AsF₅ (No. 194)
functional: diffusion Monte Carlo on cohesion (with LDA's fixed nodes, against r²SCAN+rVV10)
DMC correction to E_coh: -0.04 eV per atom

AlSbO₄ (No. 65)
functional: diffusion Monte Carlo on cohesion (with LDA's fixed nodes, against r²SCAN)
DMC correction to E_coh: 0.03 eV per atom

Sc₂(SeO₃)₃ (No. 176)
functional: diffusion Monte Carlo on cohesion (with LDA's fixed nodes, against r²SCAN+rVV10)
DMC correction to E_coh: -0.16 eV per atom

1T-Sc₂CCl₂ (No. 164)
functional: diffusion Monte Carlo on cohesion (with LDA's fixed nodes, against r²SCAN+rVV10)
DMC correction to E_coh: -0.27 eV per atom

Y₃O₃TeCl (No. 160)
functional: diffusion Monte Carlo on cohesion (with LDA's fixed nodes, against r²SCAN+rVV10)
DMC correction to E_coh: -0.02 eV per atom

MgSiF₆ (No. 148)
functional: diffusion Monte Carlo on cohesion (with LDA's fixed nodes, against r²SCAN)
DMC correction to E_coh: 0.00 eV per atom

Li₂CaC₄ (No. 62)
functional: diffusion Monte Carlo on cohesion (with LDA's fixed nodes, against r²SCAN)
DMC correction to E_coh: -0.01 eV per atom

ordered Cs₀.₄K₀.₂Li₀.₄I (No. 12)
functional: diffusion Monte Carlo on cohesion (with LDA's fixed nodes, against r²SCAN)
DMC correction to E_coh: 0.14 eV per atom

Be₁₃C₅N₂ (No. 119)
functional: diffusion Monte Carlo on cohesion (with LDA's fixed nodes, against r²SCAN)
DMC correction to E_coh: -0.30 eV per atom

Mg3SeS2 (Cc)
functional: diffusion Monte Carlo on cohesion (with LDA's fixed nodes, against r²SCAN)
DMC correction to E_coh: -0.03 eV per atom

B6O (R-3m)
functional: diffusion Monte Carlo on cohesion (with LDA's fixed nodes, against r²SCAN)
DMC correction to E_coh: -0.13 eV per atom

KMgP (No. 129)
functional: diffusion Monte Carlo on cohesion (with LDA's fixed nodes, against r²SCAN+rVV10)
DMC correction to E_coh: -0.16 eV per atom

TeO₂F₂ (No. 14)
functional: diffusion Monte Carlo on cohesion (with LDA's fixed nodes, against r²SCAN+rVV10)
DMC correction to E_coh: -0.46 eV per atom

h-BN (P63/mmc)
functional: diffusion Monte Carlo on cohesion (with LDA's fixed nodes, against r²SCAN+rVV10)
DMC correction to E_coh: -0.11 eV per atom

BaSi(PO4)2 (C2/m)
functional: diffusion Monte Carlo on cohesion (with LDA's fixed nodes, against r²SCAN+rVV10)
DMC correction to E_coh: -0.11 eV per atom

CO (No. 62)
functional: diffusion Monte Carlo on cohesion (with LDA's fixed nodes, against r²SCAN+rVV10)
DMC correction to E_coh: 0.01 eV per atom

Mg₂Be₂ON₂ (No. 166)
functional: diffusion Monte Carlo on cohesion (with LDA's fixed nodes, against r²SCAN)
DMC correction to E_coh: -0.17 eV per atom

SiNCl (No. 29)
functional: diffusion Monte Carlo on cohesion (with LDA's fixed nodes, against r²SCAN)
DMC correction to E_coh: 0.05 eV per atom

Cs₄(CN)I₃ (No. 160)
functional: diffusion Monte Carlo on cohesion (with LDA's fixed nodes, against r²SCAN)
DMC correction to E_coh: 0.12 eV per atom

Ca₅Al₆O₁₄ (No. 36)
functional: diffusion Monte Carlo on cohesion (with LDA's fixed nodes, against r²SCAN)
DMC correction to E_coh: -0.04 eV per atom

P₂SI₄ (No. 43)
functional: diffusion Monte Carlo on cohesion (with LDA's fixed nodes, against r²SCAN)
DMC correction to E_coh: -0.01 eV per atom

Sc₂O₃ (No. 167)
functional: diffusion Monte Carlo on cohesion (with LDA's fixed nodes, against r²SCAN)
DMC correction to E_coh: -0.09 eV per atom

SbF₃ (No. 40)
functional: diffusion Monte Carlo on cohesion (with LDA's fixed nodes, against r²SCAN)
DMC correction to E_coh: -0.04 eV per atom

BeB₂ (No. 216)
functional: diffusion Monte Carlo on cohesion (with LDA's fixed nodes, against r²SCAN)
DMC correction to E_coh: -0.32 eV per atom